Calculated properties

Formula, Symmetry, Functional, Formation enthalpy [eV per atom]
orthorhombic AuHg2, No. 63, r2SCAN+D4, 0.06
hexagonal Zr5PdSn3, No. 193, DFT-r2SCAN, -0.66